- FeSc2VO6 (P1, no. 1): r2SCAN+U magnetization M 0.00 μ_B/atom